Simulation summary

Compound, Symmetry, System, Functional, Volume [Å³/atom]
Nb2CSi, Pmc21, -, DFT-PBEsol, 14
GaAlNP, No. 25, -2% biaxial strain in the (001) plane, r2SCAN+D3(BJ), 15
sodium copper bromide (NaCuBr2), No. 166, -, r2SCAN+rVV10, 22
titanium niobium nitride (Ti4NbN5), No. 166, -1.5% uniaxial strain along [0001], SevenNet-0 (machine-learned potential), 10